DFT results

a single Pb adatom on Os(0001) by RPBE (remark: the same calculation in r2SCAN+rVV10 missed its lab check on metal adatoms) → adatom adsorption energy E_ads (gas-phase atom as zero, negative if bound) -3.714 eV